DFT results

Compound & Symmetry & Case & Functional & Result \\
\hline
WSi2 & I4/mmm & H trapped at a vacancy of Si, H next to 1 W and 4 Si & DFT (r2SCAN) & partial charge on hydrogen from Bader analysis -0.28 e; Bader atomic volume of hydrogen 4.8 Å3 \\
Pt & Fm-3m & interstitial H at the coherent twin boundary on (111) & DFT (r2SCAN) & net atomic charge of H from Bader analysis, lowest-energy site in the fault -0.02 e; d_min(H–X) at the minimum-energy site in the fault, X = any neighbouring atom 1.736 Å; QTAIM charge of H at a site remote from the fault -0.06 e; shortest interatomic distance to H at a site far from the fault 1.805 Å; relaxation volume far from the fault 4.0 Å3 \\